First-principles data

At the rev-vdW-DF2 level, Sb incorporated on the Bi sublattice (Sb_Bi) in Bi2HgRb2Cs2 (space group R-3m) (25% Sb doping) shows a calculated widest gap near the Fermi level of 0.289 eV and a calculated gap between filled and empty levels of 0.289 eV.

According to LDA, Au incorporated on the Ta sublattice (Au_Ta) in D022 Al3Ta (1 out of 9) has a density of states within about 0.4 eV of the Fermi level of 0.235 states/eV per atom.

At the r²SCAN level, Zn incorporated on the Ga sublattice (Zn_Ga) in AlGa4Ni (space group I4/mcm) (1 out of 16) (remark: doubtful) shows a substitution energy of 0.20 eV.

According to r²SCAN, Pd incorporated on the Ag sublattice (Pd_Ag) (8-fold site) in ZnAg4Sr (space group P-6m2) (1 out of 24) has a density of states within about 0.4 eV of the Fermi level of 0.389 states/eV per atom.

According to PET-OMat-S (machine-learned potential), Rb3CsSe12 (space group P1) has a transverse speed of sound in a polycrystal of 1.016 km/s and an elastic Debye temperature of 101.7 K.

At the PBEsol level, LuLiS2 (space group I4_1/amd) shows a volume of 18.8 Å³ per atom.

According to AM05, neutral Cu on the Sn site (Cu_Sn) (site 2 of 5) in BiSn5Cu5Au (space group P1) (24-site supercell) has a density of states within about 0.4 eV of the Fermi level of 0.361 states/eV per atom.

According to HSE06, neutral Ba on the Si site (Ba_Si) in EuGe2-type BaSi2 (54-atom host supercell, Si-rich regime) (remark: doubtful: it includes the strain energy of another functional's geometry) has a formation energy of 4.36 eV.

According to PBEsol, In2NiTe4 (space group C2) has a density of states within about 0.4 eV of the Fermi level of 0.685 states/eV per atom.

At the rSCAN level, the (110) facet of Mg2SSe (space group I-42d) (t_film = 8.2 Å) shows an ionization energy of 6.54 eV.

According to r²SCAN, CaPtP (space group P63/mmc) has a density of states within about 0.2 eV of the Fermi level of 0.458 states/eV per atom.

At the optB88-vdW level, the (110) facet of W3GeSi5 (space group I4mm) (t_film = 4.6 Å) (remark: doubtful: it includes the strain energy of another functional's geometry) shows a surface energy of 2.11 J/m².

According to r²SCAN, the (100) facet of CrEuO4 (space group I4_1/amd) (t_film = 3.6 Å) has a magnetic moment of 1.17 μB per atom.

According to r²SCAN, a neutral La vacancy (V_La) (next to 1 As, 2 Bi and 3 Te) in Bi2La6AsTe3 (space group P-1) (36-site supercell) has a mean outward shift of the defect site's first shell of neighbours of 0.006 Å and a largest shift of a host atom of 0.155 Å.

According to AM05, a neutral Ca vacancy (V_Ca) in Rh2CaGe2 (space group P4/nmm) (30-site supercell) has a density of states within about 0.4 eV of the Fermi level of 0.456 states/eV per atom.

According to r2SCAN+rVV10+SOC, the (10-10) facet of GaPdLa (space group P-62m) (t_film = 6.2 Å) (remark: doubtful) has a density of states within about 0.2 eV of the Fermi level of 0.728 states/eV per atom.

According to vdW-DF3-opt2, the (001) surface of Zr8Cu (space group I4/mmm) (6.3 Å film) (remark: doubtful: it includes the strain energy of another functional's geometry) has a surface energy of 1.65 J/m².

At the r²SCAN level, As incorporated on the Nb sublattice (As_Nb) (7-fold site) in Nb5Te4 (space group I4/m) (1 out of 15) (remark: doubtful: the cells may differ in a second way, such as a distortion that only some of them made, so their differences needn't come from the stated change) shows a lattice constant c of 4.241 Å, a mean distance from the doped site to its 7 nearest neighbours of 2.806 Å and a change in volume per atom of 9.738 %.

According to vdW-DF3-opt1, Ni6AgIn4Bi (space group Imm2) has a density of states within about 0.4 eV of the Fermi level of 0.555 states/eV per atom.

According to r²SCAN, Cl incorporated on the O sublattice (Cl_O) in Hf2O (space group Pnnm) (1 out of 8) has a lattice constant a of 5.132 Å, a lattice constant b of 5.780 Å, a lattice constant c of 3.182 Å, a mean distance from the doped site to its 6 nearest neighbours of 2.441 Å and a change in volume per atom of 3.257 %.

According to r²SCAN, BiInRb2Br5Cl (space group P1) has a hole mass (harmonic mean over directions) of 0.268 m_e and an energy of mixing from Rb2InBiCl6 and Rb2InBiBr6 in the R3 structure of -0.202 meV/atom.

According to HSE06, neutral Sb on the Al site (Sb_Al) (next to 3 As and 1 Sb) in Al2Ga6As3Sb5 (space group Pm) (32-site supercell) has a calculated gap between filled and empty levels of 0.140 eV.

According to r²SCAN, Sb incorporated on the Mn sublattice (Sb_Mn) in MnLaCsCl6 (space group P312) (1 out of 6) has a net spin moment of the cell of 26 μB and a largest spin moment on one atom of 4.580 μB.

At the PET-OMAD-S (machine-learned potential) level, Ca incorporated on the Y sublattice (Ca_Y) (14-fold site) in IrY4Mg3 (space group P4/mmm) (1 out of 16) shows a substitution energy of 0.18 eV.

At the LDA level, a sheet of Hf2SnSe5Te (space group Cm) (2 layers) shows a calculated band gap of 0.00 eV.

According to r²SCAN, Ga incorporated on the Au sublattice (Ga_Au) in CuAu2 (space group I4/mmm) (1 out of 18) has a density of states within about 0.4 eV of the Fermi level of 0.290 states/eV per atom.

At the HISS level, the (010) surface of Ag2GeSbS4 (space group Pmn21) (12.0 Å film) (remark: doubtful) shows a work function of 4.75 eV.

At the r2SCAN+D3(BJ) level, a two-dimensional structure of VP2S6 (space group R3) (number of layers: 2) shows a largest spin moment on one atom of 1.363 μB.

According to LDA, a neutral O interstitial in In5P4As (space group C2/m) (30-atom cell, from the pure elements) (remark: doubtful: it includes the strain energy of another functional's geometry) has a formation energy of -2.56 eV.

According to HSE06, the (100) facet of RhZrMg2 (space group I4/mmm) (t_film = 6.4 Å) has a work function of 3.70 eV.

According to PBEsol, the (100) facet of CoLaSr (space group Cmcm) (t_film = 5.9 Å) (remark: doubtful: a label or description may not fit the structure that was computed) has a surface energy of 0.68 J/m².

According to r²SCAN, Co incorporated on the Si sublattice (Co_Si) (site 1 of 3) in Ta5Si3 (space group Fmmm) (1 out of 12) has a lattice constant a of 9.224 Å, a lattice constant b of 9.231 Å, a lattice constant c of 11.85 Å, a mean distance from the doped site to its 10 nearest neighbours of 2.738 Å and a change in volume per atom of -0.147 %.